| Formula | Theory | Remark | Top optical phonon [cm-1] | observed |
|---|---|---|---|---|
| NaCl-type SrSe | HSE06+D3 | without LO-TO splitting | 149 | zone-centre TO phonon = 141 cm⁻¹ |